{"compound": "γ-Si3N4", "space_group": "Fd-3m", "system": "+1.6% uniaxial strain along [001]", "method": "r2SCAN", "strain energy per atom [meV/atom]": 2.916, "uniaxial tensile stress (negative in compression) [GPa]": 7.235}
{"compound": "CsLiCu₂Br₄", "space_group": "I222", "system": "under uniaxial strain of +1% in the [100] direction, other dimensions fixed", "method": "r2SCAN", "strain energy per atom [meV/atom]": 0.210, "uniaxial tensile stress (negative in compression) [GPa]": 0.205}
{"compound": "dicobalt nitride", "space_group": "Pnnm", "system": "(001) in-plane biaxial strain of +0.8%", "method": "PET-OMAD-S (machine-learned potential)", "strain energy per atom [meV/atom]": 1.370, "average in-plane stress (tensile positive) [GPa]": 3.079}
{"compound": "half-Heusler TiPtGe", "space_group": "F-43m", "system": "+1.6% biaxial strain in the (001) plane", "method": "AM05", "strain energy per atom [meV/atom]": 5.067, "average in-plane stress (tensile positive) [GPa]": 2.903}
{"compound": "In₂AlGaAs₂Sb₂", "space_group": "Pm", "system": "(001) plane strained biaxially by +3%, remaining dimensions unchanged", "method": "r2SCAN", "strain energy per atom [meV/atom]": 20.08, "average in-plane stress (tensile positive) [GPa]": 3.416}
{"compound": "SrCa2F6", "space_group": "P-31m", "system": "+1.6% biaxial strain in the (0001) plane, other dimensions held", "method": "PBEsol", "strain energy per atom [meV/atom]": 3.962, "average in-plane stress (tensile positive) [GPa]": 2.309}
{"compound": "Y₂LuAlO₆", "space_group": "R3̄", "system": "(101̄0) in-plane biaxial strain of -1%", "method": "r2SCAN", "strain energy per atom [meV/atom]": 2.190, "average in-plane stress (tensile positive) [GPa]": -2.938}
{"compound": "Cu₃AgCl₄", "space_group": "I4̄2m", "system": "(001) in-plane biaxial strain of +0.8%", "method": "MACE-MPA-0+D3(BJ) (machine-learned potential)", "strain energy per atom [meV/atom]": 0.133, "average in-plane stress (tensile positive) [GPa]": 0.130}
{"compound": "Ba3HfZrTiO9", "space_group": "P3m1", "system": "+2% biaxial strain in the (0001) plane, other dimensions held", "method": "PET-OMat-S+D3(BJ) (machine-learned potential)", "strain energy per atom [meV/atom]": 13.12, "average in-plane stress (tensile positive) [GPa]": 7.104}
{"compound": "rock-salt tin telluride", "system": "-2.25% [001] uniaxial strain", "method": "AM05", "strain energy per atom [meV/atom]": 7.310, "uniaxial tensile stress (negative in compression) [GPa]": -3.439}
{"compound": "MgZn3O4", "space_group": "I-42m", "system": "+1% uniaxial strain along [100]", "method": "r2SCAN", "strain energy per atom [meV/atom]": 0.207, "uniaxial tensile stress (negative in compression) [GPa]": 0.616}
{"compound": "CdHgSe2", "space_group": "Cm", "system": "-0.75% biaxial strain in the (001) plane", "method": "Stillinger-Weber (force field)", "strain energy per atom [meV/atom]": 0.877, "average in-plane stress (tensile positive) [GPa]": -0.680}
{"compound": "zirconium germanate", "space_group": "I4₁/amd", "system": "(001) in-plane biaxial strain of -1%", "method": "rigid-ion Morse (force field)", "strain energy per atom [meV/atom]": 3.801, "average in-plane stress (tensile positive) [GPa]": -5.227}
{"compound": "Cd₂Zn₂S₃Te", "space_group": "R3m", "system": "(0001) in-plane biaxial strain of -1%", "method": "r2SCAN+D4", "strain energy per atom [meV/atom]": 1.602, "average in-plane stress (tensile positive) [GPa]": -1.071}
{"compound": "LiZnPO4", "space_group": "I-4", "system": "+1% uniaxial strain along [100]", "method": "PBEsol", "strain energy per atom [meV/atom]": 0.211, "uniaxial tensile stress (negative in compression) [GPa]": 0.579}
{"compound": "GaAl2As3", "space_group": "I-4m2", "system": "+2% uniaxial strain along [001]", "method": "GFN1-xTB (tight binding)", "strain energy per atom [meV/atom]": 1.434, "uniaxial tensile stress (negative in compression) [GPa]": 1.040}